First-principles data

shorted capacitor of polar (Pca21) Hf0.5Zr0.5O2 (001) on Ti-ended TiN(111) and under Ta(110), 8 cation planes thick, ordered alloy, rock-salt TiN and bcc Ta strained to fit the film, abrupt single-domain model, polarization counted from cubic fluorite, polarized away from the top interface by RPBE on r²SCAN+rVV10 geometries (remark: the same calculation in HSE06 missed its lab check; the film became distorted at an interface) → electron barrier Φ_e at the interface with negative bound polarization charge 0.92 eV, electron injection barrier at the electrode to which the polarization points 0.33 eV, Schottky barrier for holes Φ_Bp (P away from the contact) 3.20 eV, hole injection barrier at the electrode to which the polarization points 3.79 eV
single Ti adatom at a close-packed step on the Ni(100) surface by r²SCAN+rVV10 (remark: this method missed its lab check on barriers) → terrace migration energy for hopping, upper terrace 0.513 eV, E_d for hopping along the lower side of the step edge 0.377 eV, activation energy for hopping down over the step edge, starting at the upper edge 1.233 eV, additional step-edge barrier for hopping down, taken as descent saddle energy minus terrace saddle energy 1.008 eV, push-out barrier for step descent, from the upper edge 0.578 eV, ESB for descent by exchange (descent transition state relative to terrace transition state) 0.353 eV